[HSE06+D3(BJ)] triclinic C₁₀H₁₈Br₂N₄S₂Sn in P-1, under uniaxial strain of +1.2% in the [010] direction (remark: doubtful: the cells may differ in a second way, such as a distortion that only some of them made, so their differences needn't come from the stated change): calculated smallest direct gap = 4.625 eV
[r2SCAN] trigonal In₄Al₂N₃As₃ in P3m1: volume per atom = 19.7 Å³ per atom
[PBEsol] Si in Pm-3m, +2.25% biaxial strain in the (001) plane: D(E) averaged from about 0.2 eV below to about 0.2 eV above E_F = 0.436 states/eV per atom, average Fermi velocity = 13.02 10⁵ m/s
[PBEsol] cubic VCo in Pm-3m, under uniaxial strain of -1.5% in the [111] direction: μ_orb of the most magnetic element = 0.037 Bohr magnetons, strain energy E_s = 2.378 meV atom⁻¹, uniaxial stress σ (positive in tension) = -4.157 GPa
[RS-DDH] tetragonal Pb₂TiO₄ in I4/mmm, at 12 GPa: calculated band gap = 2.08 eV
[TM] tetragonal MgZn₂HgS₄ in I-4: harmonic average of the effective mass of holes over crystal directions = 0.406 mₑ
[PBEsol] tetragonal CaTiN₂ in I-42d: harmonic average of the effective mass of holes over crystal directions = 1.087 mₑ
[vdW-DF-C09] tetragonal Ba₂CdO₃ in I4/mmm, in the Sr₂CdO₃ lattice: elastic stiffness coefficient c33 = 321.5 GPa, elastic stiffness coefficient c44 = 3.36 GPa, isotropic Poisson ratio (VRH) = 0.416
[PET-OMAD-S (machine-learned potential)] tetragonal Sr₄MgZn₃ in I4₁/amd: Hill shear modulus = 18.36 GPa, aggregate Young's modulus Y (VRH) = 44.64 GPa, maximum zone-centre vibrational frequency of the computational cell = 182.2 1/cm, configurational energy (P4/mmm ordering taken as zero) = -2.157 meV atom⁻¹, isotropic Poisson ratio (VRH) = 0.215, longitudinal sound velocity v_l (polycrystalline) = 3.549 km/s
[rev-vdW-DF2] monoclinic FeSCl in C2/m: E_form = -0.67 eV/atom
[r2SCAN] Sr3Ca3HfO8 in C2/m, -2% uniaxial strain along [001]: effective mass of electrons = 0.67 mₑ
[r2SCAN] Cu7PtAu in Imm2, +1.6% biaxial strain in the (100) plane: volume per atom = 12.9 Å³ per atom
[HSE06] tetragonal V₂GaS₄ in I4₁/amd, under uniaxial strain of +1% in the [110] direction: maximum site-projected spin moment = 2.070 Bohr magnetons
[PBEsol] AgNiIn2 in P3m1 (remark: doubtful): average Fermi velocity = 5.604 10⁵ m/s
[r2SCAN] tetragonal WAs in P4/nmm, in the WSi lattice: D(E) averaged from about 0.2 eV below to about 0.2 eV above E_F = 0.386 states/eV per atom, average Fermi velocity = 7.269 10⁵ m/s, isotropic Poisson ratio (VRH) = 0.286, longitudinal sound velocity v_l (polycrystalline) = 6.049 km/s, transverse acoustic velocity v_T in polycrystalline form = 3.313 km/s, Debye temperature (elastic) = 456.1 K
[HSE06] monoclinic manganous pyrophosphate (Mn₂P₂O₇) in P2₁/c: maximum site-projected spin moment = 4.624 Bohr magnetons